Calculated properties

1. Rh(111) on Si3N4(0001) (α-silicon nitride structure): r²SCAN+rVV10 with HSE06 band edges ΦBn 4.01 eV
2. SiGe channel with an a-Al0.6B0.4O1.5 dielectric: r²SCAN with hybrid band edges (remark: a learned potential made the glass; this method failed its lab check) electron barrier height 2.544 eV, hole barrier height 4.90 eV
3. Bi deposited on AlGaSb2(110): r²SCAN with HSE06 band edges (remark: this method failed a lab check: a barrier's change between two contacts on one III–V crystal; this method failed a lab check: a barrier's change between two nitrides or other such compounds on Si or Ge) ΦBn 0.76 eV, ΦBp 0.09 eV
4. YGa2 on ZnO(0001): r²SCAN with HSE06 band edges (remark: this method failed its lab check) ΦBn -0.85 eV, ΦBp 3.35 eV